At the GGA-PBEsol level, CdIn<sub>2</sub>Y (space group C2/m, #12) shows a volume per atom of 23.1 Å^3/atom.
At the MACE-MPA-0 (machine-learned potential) level, Ba<sub>2</sub>CaEuMg<sub>2</sub> (space group I4/mmm, #139) (remark: not the ground state) shows a volume per atom of 41.8 Å^3/atom.
According to r²SCAN, CsF<sub>6</sub>RbS (space group P3m1, #156) has a volume per atom of 17.2 Å^3/atom.
According to PBEsol+D3(BJ), AgSnGaF6 (space group P3) (+1.5% biaxial strain in the (0001) plane) (remark: doubtful: this method may have relaxed the cell to another structure than the given one) has a volume per atom of 12.6 Å^3/atom.
At the GGA-PBEsol level, AgAu<sub>2</sub>In<sub>2</sub>Ni (space group P-4m2, #115) shows a volume per atom of 20.0 Å^3/atom.
At the GGA-PBEsol level, KNaCdTe2 (space group I-4m2) shows a volume per atom of 32.6 Å^3/atom.
According to vdW-DF2, Lu4SnN2S (space group P-6m2) has a volume per atom of 19.1 Å^3/atom.
According to LDA, GeSi7 (space group Cm) has a volume per atom of 19.8 Å^3/atom.